compound	symmetry	system	theory	remark	result
gaseous NiF(dmamp)	-	name: (1-dimethylamino-2-methyl-2-propoxo)fluoronickel	ωB97X-D3(BJ)	-	zero-point vibrational energy (ZPVE) 5.556 eV
dissociation of adsorbed CHC(O)CF(O)O into adsorbed CHC(O)CFO and O on Cu(111)	-	-	rev-vdW-DF2	not checked against measurements	ΔE$_{rxn}$ (species adsorbed separately) -0.53 eV
H$_2$O$_2$ adsorbate on OH/NH-terminated β-Si$_3$N$_4$(0001) (6.0 OH nm⁻², 6.0 NH nm⁻²)	-	intact molecule, surface coverage 0.67 nm^-2	RPBE-D3//r²SCAN+rVV10	not checked against measurements; the surface is metastable, as it has a lower form	adsorption energy E$_{ads}$ (negative = exothermic) -0.54 eV
Cu(111)/Si-terminated 3C-SiC(111) coincidence interface containing H	-	preferred interstitial site, one solute in every 0.72 nm², 13:9 surface cells coincident, 13.9° twist, SiC lattice strained by -1.4% and -1.4%	r2SCAN meta-GGA	not checked against measurements; an idealized interface, with no sites tried inside the SiC	energy change on moving the solute from an interstitial site in bulk Cu to the segregation site -0.15 eV
tetragonal dititanium nitride (Ti$_2$N)	P4$_2$/mnm, tetragonal	Ti-site Ru	RPBE on r²SCAN geometries	not checked against measurements	E$_{sol}$(Ru), μ_Ru = E$_{bulk}$(Ru), μ_Ti = E$_{bulk}$(Ti) 1.84 eV
gas-phase reaction SiCl3(CH2CH2CH3) + SiH(OSiH3)3 → SiHCl2(CH2CH2CH3) + SiCl(OSiH3)3	-	second reactant: a molecular model of a hydride; surface modeled: silica	ωB97X-D3(BJ)	-	activation entropy at 298 K and 1 bar relative to the separated reactants on the singlet surface -210.0 J/(mol K); zero-point energy of the singlet transition state relative to the separated reactants 4.7 kJ mol⁻¹
CH$_3$C(CH$_2$)NCHC* → CH$_3$C(CH)NCHC* + H* on the Si-terminated CoSi$_2$(111) surface	-	-	RPBE//rev-vdW-DF2	-	forward barrier E$_a$,fwd, referenced to the adsorbed reactant 0.24 eV
a Si dangling bond (backed by three O) near the interface of SiO2 on Si0.75Ge0.25(001) strained to Si	-	3.6 Å into the amorphous SiO2 from interface 2, total charge 0, reaction: Si-H + HF → Si-F + H2	HISS	one path at one site in one model; the products have a lower arrangement; not checked against measurements	product-state energy referenced to the isolated neutral passivated defect and gaseous HF -1.26 eV
loss of one H atom from adsorbed AlH$_3$Cl to the Al/Ir-terminated IrAl(110) surface, leaving AlH$_2$Cl* and H*	-	-	RPBE//rev-vdW-DF2	this method puts whole depositions too far uphill; a bond is so stretched that an adsorbate may be little more than its pieces	ΔE$_{rxn}$ (species adsorbed separately) -0.75 eV
wurtzite Al0.67Sc0.33N with Ga on 8.33% of the cation sites	-	(0001) film at +3% biaxial strain, one quasi-random Al28Sc16Ga4N48 cell	r²SCAN+rVV10	not checked against measurements	static dielectric constant perpendicular to c at fixed strain 10.10; ε$_{33}$^S (static) 16.50
orthorhombic titanium disilicide (TiSi$_2$)	Fddd, orthorhombic	H bound to the Ti vacancy, H with 2 Si and 1 Ti neighbors, including Ti vacancy formation, chemical potentials from gaseous H$_2$ for H and the pure element for Ti	RPBE on rescaled r²SCAN geometries	not checked against measurements	solution energy E$_{sol}$ excluding zero-point energy 4.25 eV; dissolution energy with r2SCAN zero-point correction 4.29 eV
amorphous In-Ga-O with In:Ga = 1:5	-	Ga atom (bonded to 5 O; 3.51 Å from the defect) at an O vacancy holding one H (charge +1; as H on metal; the missing O was bonded to 1 In and 3 Ga; nearest metals Ga at 2.0 Å, In at 2.3 Å, Ga at 2.4 Å, Ga at 2.9 Å and In at 3.6 Å)	r2SCAN meta-GGA	such values missed their lab check; a learned potential made the glass	⁷¹Ga quadrupole coupling constant (C_Q) 13.9 MHz; quadrupolar asymmetry 0.42